First-principles data

ZnAg2Mg (space group Fm-3m), (1 1 0) surface, t_film = 11.3 Å by WC -> DOS near E_F (about ±0.2 eV) 0.384 states/eV per atom
Ag4Sn (space group I4/m) by DFT-r2SCAN -> volume 18 A^3/atom